First-principles data

formula  case  functional  remark  segregation energy for the energetically preferred site, interstitial solute in bulk RuAl as reference (negative = stable segregation) [eV]
interstitial nitrogen impurity at the Σ5 (210)[001] symmetric tilt grain boundary of CsCl-type RuAl  one solute per 1.19 nm² of boundary area  r²SCAN  not checked against measurements  -0.13